Computed values

Compound  Symmetry  Case  Functional  DOS within ~0.4 eV of E_F [states/eV per atom]
rhombohedral Hf5Zr2N7  R-3m  -  GGA-PBE  0.319
trigonal VNbCN  P3m1  Vac_{Nb}^0 center, under -1.5% of biaxial strain in the (0001) plane, 36-atom cell  rVV10  0.444
tetragonal BaPtSi3  I4mm  C_{i}^0 center, 25-atom cell  optB88-vdW  0.329
W4Ge3Si5  Amm2  As substituting for Ge (site 2 of 3), 1 in 6  DFT-LDA  0.193